1. Pt9InSn2 (space group P4/mmm, no. 123): DFT-r2SCAN incompressibility 222 GPa
2. La2Cu2Zn (space group C2/c, no. 15): DFT-r2SCAN Cu–Cu nearest-neighbor distance 2.52 angstrom, d_NN(Cu–Zn) 2.69 angstrom, d_NN(La–Cu) 2.97 angstrom
3. Y4Rh2IrCu (space group P4/mmm, no. 123): DFT-r2SCAN Y-site V_zz -3.27 ×10²¹ V/m², quadrupole asymmetry parameter for yttrium 0.50, Cu-site V_zz -0.20 ×10²¹ V/m², quadrupole asymmetry parameter for copper 0.00, magnitude of the Cu quadrupole coupling constant 1.08 MHz, highest-frequency Cu NQR line 0.540 MHz
4. Y6AsO12 (space group R-3, no. 148): DFT-r2SCAN crystallographic density D_x 5.34 g/cm3